Calculated properties

Compound & Symmetry & Theory & Atomic volume [A^3/atom] \\
\hline
C$_2$Cl$_4$S$_2$ & P2$_1$/c, monoclinic & PET-MAD-S 1.6+D3(BJ) (machine-learned potential) & 22.2 \\
Zn$_2$Mg$_2$TeS$_3$ & Cm, monoclinic & SevenNet-0 (machine-learned potential) & 23.8 \\